formula, functional, remark, "formation energy (against CH4(g), NH3(g), SiH4(g) and H2(g)) [eV]"
SiN(C(CH3)(NCH3))(CH3) adsorbed on Si-terminated MnP-type RhSi(011) (axes b < a < c), r2SCAN+rVV10//rev-vdW-DF2, the same calculation in rev-vdW-DF2 missed its lab check, 2.40